compound, symmetry, method, volume [Å^3/atom]
cubic Sr3GaO, "Pm-3m, #221", DFT (r2SCAN), 26.8